1. HfH(NH$_2$)Cl(ads) → HfH(NH$_2$)(ads) + Cl(ads) on HfN(100) with mixed Hf/N termination: optB88-vdW//rev-vdW-DF2 (remark: the same calculation in rev-vdW-DF2 missed its lab check) activation barrier from the adsorbed reactant 0.69 eV
2. CH$_2$C(CH$_2$)NCCH$_2$(a) → CH$_2$CNCCH$_2$(a) + CH$_2$(a), CoSi$_2$(110), Co/Si termination: RPBE//rev-vdW-DF2 activation barrier from the adsorbed reactant 1.42 eV
3. reaction NiCp(NO)* → Ni(Cp)* + NO* on Si-terminated NiSi2(111) precovered with 7.8 Cl per nm², 1.15 nm² surface supercell: rev-vdW-DF2 (remark: this method missed its lab check on clean surfaces' barriers; an adsorbed state may be short-lived; the surface itself rearranges; the layer rearranges into a higher form than its reference, and a lower one may exist; only an estimate, as no saddle converged) activation barrier from the adsorbed reactant 1.03 eV
4. reaction C6H6* → cyclo[CCHCHCHCHCH]* + H* on Si/Ti-terminated C54-TiSi2(131) (axes a < b < c): rev-vdW-DF2 (remark: this method missed its lab check) activation barrier from the adsorbed reactant 1.37 eV, energy of the transition state relative to the gas-phase reactant -0.09 eV
5. the reaction Rh(EtCp)(chd)* → Rh(cyclo[CH2CHCHCHCHCH])(EtCp)* + H* on Rh(211) precovered with 7.9 NH per nm², 1.78 nm² cell, chd: 1,3-cyclohexadiene: r2SCAN+rVV10//rev-vdW-DF2 (remark: the same calculation in rev-vdW-DF2 missed its lab check on clean surfaces' barriers; the slab's lower magnetic state isn't used) activation barrier from the adsorbed reactant 1.79 eV, energy of the transition state relative to the gas-phase reactant 0.40 eV
6. SiH$_4$(ads) → SiH$_3$(ads) + H(ads) on acac-precovered (2.6 nm⁻²) Co/Si-terminated CoSi(100), 1.56 nm² cell, acac: acetylacetonate: rev-vdW-DF2 (remark: this method missed its lab check on clean surfaces' barriers; the barrier may be too high, as the path starts above the reactants' lowest state) activation barrier from the adsorbed reactant 0.44 eV, reverse activation barrier from the separately adsorbed products 0.21 eV
7. CH$_3$* dissociation to CH$_2$* and H* on Mo/Si-terminated t-MoSi$_2$(110): r2SCAN+rVV10//rev-vdW-DF2 (remark: the same calculation in rev-vdW-DF2 missed its lab check) activation barrier from the adsorbed reactant 0.56 eV
8. AlClI$_2$(ads) → AlClI(ads) + I(ads) on Al/Cu-terminated η2-CuAl(001) in the b < c < a axis setting: optB88-vdW//rev-vdW-DF2 (remark: the same calculation in rev-vdW-DF2 missed its lab check) activation barrier from the adsorbed reactant 0.36 eV, energy of the transition state relative to the gas-phase reactant -2.17 eV
9. reaction AlH3(N(CH3)3)* → AlH3* + N(CH3)3* on Al/Sc-terminated Al3Sc(111) precovered with 2.5 acac per nm², 2.03 nm² cell, acac: acetylacetonate: rev-vdW-DF2 (remark: this method missed its lab check on clean surfaces' barriers; it may split as it lands; the barrier may be too high, as the path starts above the reactants' lowest state) activation barrier from the adsorbed reactant 1.34 eV
10. the reaction C2H2* → 2 CH* on Si-terminated Mo3Si(110) precovered with 11.8 N per nm², 1.35 nm² cell: optB88-vdW//rev-vdW-DF2 (remark: the same calculation in rev-vdW-DF2 missed its lab check on clean surfaces' barriers; the surface itself rearranges; the layer rearranges into a higher form than its reference, and a lower one may exist; the layer has a lower arrangement that the search missed; the layer rearranges into a lower form than its reference; may include a further rebuilding of the surface) activation barrier from the adsorbed reactant 1.46 eV, reverse activation barrier from the separately adsorbed products 1.92 eV
11. fragmentation of adsorbed SiICH$_3$ into CH$_3$ and SiI adspecies on Si-terminated Mo$_5$Si$_3$(110): rev-vdW-DF2 (remark: this method missed its lab check) activation barrier from the adsorbed reactant 1.55 eV
12. CH$_3$OH* → CH$_3$O* + H* on Ru(10$\bar{1}$5) precovered with 8.9 O/nm², 1.35 nm² surface supercell: RPBE//rev-vdW-DF2 (remark: the layer rearranges into a higher form than its reference, and a lower one may exist; the search may have missed a lower arrangement of the layer) activation barrier from the adsorbed reactant 1.43 eV, reverse activation barrier from the separately adsorbed products 0.99 eV, energy of the transition state less that on the clean surface, both relative to the gas 0.89 eV
13. CH$_3$N(CH)CH* dissociation into CH$_3$NCH* and CH* on Pt(111): rev-vdW-DF2 (remark: this method missed its lab check) activation barrier from the adsorbed reactant 1.12 eV
14. reaction Al(CH3CH(CH2)CH3)3* → Al(CH3CH(CH2)CH3)2* + CH3CH(CH2)CH3* on Al/Ni-terminated NiAl(110) precovered with 1.2 acac per nm², 1.64 nm² cell, acac: acetylacetonate: optB88-vdW//rev-vdW-DF2 (remark: the same calculation in rev-vdW-DF2 missed its lab check on clean surfaces' barriers; the saddle has no imaginary mode on a rigid slab) activation barrier from the adsorbed reactant 0.22 eV, energy of the transition state relative to the gas-phase reactant -1.27 eV
15. reaction Ir(MeCp)(chd)* → Ir(cyclo[C(CH2)CHCHCHCH])(chd)* + H* on Ir(211) precovered with 1.6 (MeCp) per nm², 1.82 nm² cell, chd: 1,3-cyclohexadiene: rev-vdW-DF2 (remark: this method missed its lab check on clean surfaces' barriers; an adsorbate's ring lies on the surface, and has nearly left its metal) activation barrier from the adsorbed reactant 0.94 eV
16. reaction Cu(P(CH3)3)(acac)* → Cu(P(CH3)3)* + acac* on Al-terminated θ-CuAl2(001) precovered with 21.9 Cu per nm², 1.83 nm² cell, acac: acetylacetonate: rev-vdW-DF2 (remark: this method missed its lab check on clean surfaces' barriers; the surface itself rearranges; a bond is so stretched that an adsorbate may be little more than its pieces; the layer rearranges into a lower form than its reference; an adsorbed state may be short-lived; it may split as it lands; the saddle has no imaginary mode on a rigid slab; counts from the reactant's rearranged layer; the layer is metastable) activation barrier from the adsorbed reactant 0.39 eV
17. AlH(CH$_3$)$_2$* → AlH(CH$_3$)* + CH$_3$* on Al-terminated RuAl(100) with 1.9 PF$_3$ nm⁻² preadsorbed, 1.07 nm² surface supercell: optB88-vdW//rev-vdW-DF2 (remark: the same calculation in rev-vdW-DF2 missed its lab check on clean surfaces' barriers; it may split as it lands) activation barrier from the adsorbed reactant 0.78 eV
18. formation of Si* and Me-amd* from SiN(C(CH$_3$)(NCH$_3$))(CH$_3$)* on the (0001) facet of Co, Me-amd: N,N'-dimethylacetamidinate: optB88-vdW//rev-vdW-DF2 (remark: the same calculation in rev-vdW-DF2 missed its lab check) activation barrier from the adsorbed reactant 0.23 eV
19. fragmentation SiI$_2$CH$_3$(a) → CH$_3$(a) + SiI$_2$(a) on (210)-oriented HfSi with silicon termination (axis convention b < c < a): RPBE//rev-vdW-DF2 (remark: only an estimate, as no saddle converged) activation barrier from the adsorbed reactant 2.20 eV
20. the reaction SiH3N(CH3)2* → N(CH3)2* + SiH3* on Si-terminated IrSi(011) (axes b < a < c) precovered with 2.5 CH2CHCH2 per nm², 1.57 nm² cell: r2SCAN+rVV10//rev-vdW-DF2 (remark: the same calculation in rev-vdW-DF2 missed its lab check on clean surfaces' barriers; the layer rearranges into a higher form than its reference, and a lower one may exist; it may split as it lands; the path may rise further; only an estimate, as no saddle converged) activation barrier from the adsorbed reactant 0.39 eV
21. the reaction Mo(PF3)3* → Mo(PF3)2* + PF3* on Mo/N-terminated β-Mo2N(001): RPBE//rev-vdW-DF2 (remark: an earlier saddle may be higher; further bonds break past the saddle) activation barrier from the adsorbed reactant 0.71 eV
22. dissociation of adsorbed CH$_3$N(CH$_3$)CH$_2$CHN(CH$_3$)CH$_3$ into adsorbed CH$_3$N(CH$_3$)CH$_2$CH and N(CH$_3$)$_2$ on Ni/Si-terminated NiSi(010) (lattice parameters b < a < c): rev-vdW-DF2 (remark: this method missed its lab check) activation barrier from the adsorbed reactant 0.75 eV
23. dissociation of adsorbed Mo(N(CH$_3$)$_2$)4 into adsorbed Mo(N(CH$_3$)$_2$)3 and adsorbed N(CH$_3$)$_2$ on Mo(110) carrying 14.3 Zn atoms per nm², 1.75 nm² surface supercell: rev-vdW-DF2 (remark: this method missed its lab check on clean surfaces' barriers; DFT didn't follow the whole path) activation barrier from the adsorbed reactant 0.94 eV, energy of the transition state relative to the gas-phase reactant -0.03 eV
24. cleavage of RhCl3* into RhCl2* and Cl* on RhAl(110) with Al/Rh termination and 5.9 preadsorbed Cl per nm², supercell area of 1.01 nm²: r2SCAN+rVV10//rev-vdW-DF2 (remark: the same calculation in rev-vdW-DF2 missed its lab check on clean surfaces' barriers; an adsorbed state may be short-lived; the saddle has no imaginary mode on a rigid slab) activation barrier from the adsorbed reactant 0.10 eV
25. elementary step H$_2$* → 2 H* on the Al/Co-terminated (110) surface of CoAl bearing 7.7 preadsorbed Cl per nm², 0.91 nm² surface supercell: rev-vdW-DF2 (remark: this method missed its lab check on clean surfaces' barriers; it may split as it lands; the program warned about an electronic state) activation barrier from the adsorbed reactant 1.21 eV
26. reaction Si2H6* → 2 SiH3* on Ni-terminated δ-Ni2Si(100) (axes b < a < c) precovered with 5.7 Cl per nm², 1.05 nm² surface supercell: rev-vdW-DF2 (remark: this method missed its lab check on clean surfaces' barriers; the layer rearranges into a higher form than its reference, and a lower one may exist; it may split as it lands; a lower path, on which other bonds change too, may exist) activation barrier from the adsorbed reactant 1.01 eV
27. CH$_2$NH(ads) → CH$_2$N(ads) + H(ads) on Ti$_5$Si$_3$(0001) with mixed Si/Ti termination: r2SCAN+rVV10//rev-vdW-DF2 (remark: the same calculation in rev-vdW-DF2 missed its lab check; run without spin, with rev-vdW-DF2's change with spin added; the program warned about an electronic state) activation barrier from the adsorbed reactant 0.60 eV, energy of the transition state relative to the gas-phase reactant -2.40 eV
28. surface reaction SiCl$_2$(ads) → SiCl(ads) + Cl(ads) on ScSi(010) with mixed Sc/Si termination (c < a < b): rev-vdW-DF2 (remark: this method missed its lab check; the saddle is mainly another motion than the bond's breaking) activation barrier from the adsorbed reactant 0.02 eV, energy of the transition state relative to the gas-phase reactant -3.22 eV
29. SiF$_2$I$_2$* → SiF$_2$I* + I* on Si-terminated ZrSi$_2$(021) (c < a < b): RPBE//rev-vdW-DF2 (remark: the saddle has no imaginary mode on a rigid slab; the saddle is mainly another motion than the bond's breaking; the reactant is unbound in this method, so this means little) activation barrier from the adsorbed reactant 0.19 eV